Simulation summary

[r²SCAN] Pt8Al2Sb (platinum aluminum antimonide) in C2/m, monoclinic: elastic tensor component C44 = 83.3 GPa, elastic tensor component C55 = 38.5 GPa, elastic tensor component C66 = 69.3 GPa, elastic tensor component C15 = -12.4 GPa, elastic tensor component C25 = -3.6 GPa, elastic tensor component C35 = -6.2 GPa
[r²SCAN] CsSbBrF3 in P-1, triclinic: elastic tensor component C44 = 6.0 GPa, elastic tensor component C55 = 8.0 GPa, elastic tensor component C66 = 8.1 GPa, elastic tensor component C14 = 1.0 GPa, elastic tensor component C15 = -2.8 GPa, elastic tensor component C16 = -0.1 GPa